B1 lanthanum phosphide (100); DFT-r2SCAN; γ_surf 0.7 J m-2
Ba3Hf5O13 (101) (space group I-4m2); DFT-r2SCAN; γ_surf 1.2 J m-2
AlLiMgS4Zn (011) (space group Pc); DFT-r2SCAN; γ_surf 0.5 J m-2
ordered inverse spinel magnesium orthotitanate (110); DFT-PBEsol; γ_surf 1.1 J m-2
A15 GeMo3 (321); DFT-r2SCAN; γ_surf 2.7 J m-2
Ba3Cu2F3NaSe3 (302) (space group Pmmn); DFT-r2SCAN; γ_surf 0.4 J m-2
Zn2SnSiAs4 (space group I-4), (101) surface; DFT-r2SCAN; γ_surf 0.7 J m-2
Ga2InRu (111) (space group P4_2/mnm); r²SCAN+rVV10 (remark: perhaps lowered by a distortion); γ_surf 1.4 J m-2
Al2InZr (221) (space group P4/mmm); DFT-r2SCAN; γ_surf 1.0 J m-2
ZrNbNi6 (space group P-6m2), (0001) surface, no spin; DFT-r2SCAN; γ_surf 2.2 J m-2
HgPbS2 (11-26) (space group R-3m); r²SCAN+rVV10; γ_surf 0.4 J m-2
Al4CoGaNiZr (116) (space group I4mm); DFT-r2SCAN; γ_surf 1.8 J m-2